Calculated properties

## monoclinic Sn4SSe7 (space group #6), two-dimensional (2D) nanosheet, 2 layers
PBE+D3(BJ) results
mean distance to the nearest neighbour: 2.690 Å
height between the outermost atoms: 9.244 Å
mean spacing of the layers: 5.986 Å

## monoclinic MoWO6 (space group #6), two-dimensional (2D) nanosheet, 2 layers
rVV10 results
mean distance to the nearest neighbour: 1.791 Å
height between the outermost atoms: 13.57 Å
mean spacing of the layers: 7.149 Å

## layered hexagonal scandium(III) nitride, (11-20)-oriented surface, 5.5 Å film
PBEsol results
mean distance to the nearest neighbour: 2.055 Å
distance between the film's outermost nuclei: 3.595 Å
shortest distance between two atoms: 2.031 Å

## cubic nickel disilicide (space group #225), (110)-oriented surface, 9.6 Å film
PBE results
mean distance to the nearest neighbour: 2.326 Å
distance between the film's outermost nuclei: 7.793 Å
shortest distance between two atoms: 2.284 Å

## monoclinic hafnium titanate (space group #11), (010)-oriented surface, 7.3 Å film
PBE results
mean distance to the nearest neighbour: 1.881 Å
distance between the film's outermost nuclei: 6.366 Å
shortest distance between two atoms: 1.802 Å

## rhombohedral Hg2Mg2S3Se (space group #160), (11-20)-oriented surface, 4.2 Å film
r2SCAN results
mean distance to the nearest neighbour: 2.392 Å
distance between the film's outermost nuclei: 2.511 Å
shortest distance between two atoms: 2.360 Å

## tetragonal zirconium(IV) silicate (space group #119), (100)-oriented surface, 7.4 Å film
PBEsol results
mean distance to the nearest neighbour: 1.798 Å
distance between the film's outermost nuclei: 6.264 Å
shortest distance between two atoms: 1.636 Å

## tetragonal BiSr2Cs5Sb2 (space group #107), (100)-oriented surface, 12.0 Å film
PBE results
mean distance to the nearest neighbour: 3.651 Å
distance between the film's outermost nuclei: 10.85 Å
shortest distance between two atoms: 3.241 Å

## tetragonal CuSnO2 (space group #99), two-dimensional (2D) nanosheet, 2 layers
PBE+D3(BJ) results
mean distance to the nearest neighbour: 2.023 Å
height between the outermost atoms: 5.943 Å
mean spacing of the layers: 4.386 Å

## IrPtO4 (space group P-421m), (100) surface, 6.9 Å film
PBE results
mean distance to the nearest neighbour: 1.965 Å
distance between the film's outermost nuclei: 6.715 Å
shortest distance between two atoms: 1.929 Å

## tetragonal NiFe2Ru (space group #123), (110)-oriented surface, 8.4 Å film
PBE results
mean distance to the nearest neighbour: 2.461 Å
distance between the film's outermost nuclei: 6.592 Å
shortest distance between two atoms: 2.435 Å

## trigonal lanthanum lutetium oxide (space group #156), (11-20)-oriented surface, 3.7 Å film
PBEsol results
mean distance to the nearest neighbour: 2.138 Å
distance between the film's outermost nuclei: 2.558 Å
shortest distance between two atoms: 2.094 Å